non-crystalline SiO$_{2}$ with 4.1 surface OH groups per square nanometer, reaction O-H* + SiH3Cl → O-SiH3* + HCl, 1.45 nm² cell; optB88-vdW//r2SCAN+rVV10 (remark: r2SCAN+rVV10 missed its lab check on barriers; one patch of a glass that a learned potential made; the reference surface relaxed to a lower form; the slab has a lower form); E$_{TS}$ − E(separated reactants): 0.41 eV
bare W(110), reaction Ru(PhEt)(Et-chd) → C16H21Ru* + H* (by C-H scission; Ru(PhEt)(Et-chd) = (1-ethyl-1,4-cyclohexadiene)(ethylbenzene)ruthenium), 1.13 nm² cell; r2SCAN+rVV10 (remark: this method missed its lab check on barriers; crowded by its periodic images); E$_{TS}$ − E(separated reactants): -5.26 eV
amorphous Si3N4 with 4.3 NH2 and 4.3 NH per nm², reaction [C4H8O]* + Mo(PhEt)2 → [C4H8O]Mo(PhEt)* + PhEt (Mo(PhEt)2 = bis(ethylbenzene)molybdenum) at a full inhibitor layer of butanal (bound by butanal → C4H8O*; 0.9 per nm²), 1.16 nm² cell; HSE06-D3(BJ)//r2SCAN+rVV10 (remark: not checked against measurements; from a constrained structure, not a true saddle; its edge-sharing tetrahedra may be unusually reactive; one patch of a glass that a learned potential made; the slab has a lower form); E$_{TS}$ − E(separated reactants): 1.11 eV
a-SiCN:H with 39 at.% H (modeled as Si$_{36}$N$_{22}$C$_{28}$H$_{54}$), reaction Si-H + HF → Si-F + H2 of one molecule with one Si-H bond, at one 1.5 Å bond picked for a low product, with the attacked Si bonded to 1 H, 2 N and 1 C, and the leaving H to 1 Si; r2SCAN+rVV10 (remark: barely checked against measurements; the glass is a bond-switching model; probably about 0.2 eV too low, to judge by coupled cluster on molecules); E(TS) − E(free molecule) − E(empty glass): 0.98 eV; E$_{a}$ (from the molecule's lowest state next to the bond): 1.38 eV
clean copper (111) surface, reaction HfCp(NMe2)3 → Hf(C5H5)(NMe2)2* + NMe2* (HfCp(NMe2)3 = (cyclopentadienyl)tris(dimethylamido)hafnium) at a full inhibitor layer of methanesulfonic acid (bound by MeSO3H → CH3SO3* + ½ H2; 5.4 per nm²), 1.48 nm² cell; optB88-vdW//r2SCAN+rVV10 (remark: not checked against measurements; a lower path may exist; a surface atom is drawn up, over an unknown barrier; an inhibitor lifts off the surface, over an unknown barrier; an unconfirmed saddle; includes a rearrangement of the surface; the inhibitors move aside, over an unknown barrier; the reference layer relaxed to a lower form); E$_{TS}$ − E(separated reactants): 0.46 eV; transition-state energy relative to the adsorbed state: 1.40 eV; ΔE$_{TS}$ = E$_{TS}$(with inhibitor) − E$_{TS}$(without inhibitor), best site on each surface: 0.86 eV
clean ruthenium (0001) surface, reaction Hf(NMe2)4 → C8H23HfN4* + H* (by C-H scission; Hf(NMe2)4 = tetrakis(dimethylamido)hafnium) at a full inhibitor layer of methanethiol (bound by MeSH → CH3S* + ½ H2; 6.3 per nm²), 1.57 nm² cell; optB88-vdW//r2SCAN+rVV10 (remark: not checked against measurements); E$_{TS}$ − E(separated reactants): 1.26 eV; transition-state energy relative to the adsorbed state: 2.11 eV; ΔE$_{TS}$ = E$_{TS}$(with inhibitor) − E$_{TS}$(without inhibitor), best site on each surface: 3.98 eV; reaction energy from the separated reactants to the adsorbed products: 0.56 eV
amorphous HfO2 with 6.7 OH per nm², reaction O-[C3H9Si]* + Hf(NEtMe)4 → O-Hf(NEtMe)3* + [C3H9Si]NEtMe (Hf(NEtMe)4 = tetrakis(ethylmethylamido)hafnium) at a full inhibitor layer of (dimethylamino)trimethylsilane (bound by SiMe3(NMe2) + H* → SiC3H9* + C2H7N; 2.5 per nm²), less one molecule per cell,, 1.19 nm² cell; ωB97M-V//r2SCAN+rVV10 (remark: not checked against measurements; one patch of a glass that a learned potential made; other bonds change too); E$_{TS}$ − E(separated reactants): -0.10 eV; reaction energy from the separated reactants to the adsorbed products: -1.66 eV; reaction energy from the separated reactants to the separated products: -0.74 eV
clean, unfunctionalized surface of amorphous Al$_{2}$O$_{3}$, reaction MoCl5 → MoCl4* + Cl* at a full inhibitor layer of (dimethylamino)trimethylsilane (bound by SiMe3(NMe2) → SiC4H12N* + CH3*; 0.9 per nm²), 1.11 nm² cell; HSE06-D3(BJ)//r2SCAN+rVV10 (remark: not checked against measurements; an unconfirmed saddle; one patch of a glass that a learned potential made); E$_{TS}$ − E(separated reactants): -1.16 eV; transition-state energy relative to the adsorbed state: 0.48 eV
bare TiN(100), reaction TiCl4 → TiCl3* + Cl* at a full inhibitor layer of bis(dimethylamino)dimethylsilane (bound by SiMe2(NMe2)2 → SiC4H12N* + C2H6N*; 1.1 per nm²), less one molecule per cell,, 1.78 nm² cell; rev-vdW-DF2//r2SCAN+rVV10 (remark: not checked against measurements; its electronic state is in doubt); E$_{TS}$ − E(separated reactants): -2.78 eV; transition-state energy relative to the adsorbed state: 1.19 eV; ΔE$_{TS}$ = E$_{TS}$(with inhibitor) − E$_{TS}$(without inhibitor), best site on each surface: -0.16 eV; reaction energy from the separated reactants to the adsorbed products: -2.96 eV